Crystal	Symmetry	System	Theory	Longest distance from La to its first shell of neighbours [Å]
LaAlSeS	Pm	+0.8% biaxial strain in the (001) plane	HSE06	3.187
NiLaO4	No. 2	-	PBEsol	2.557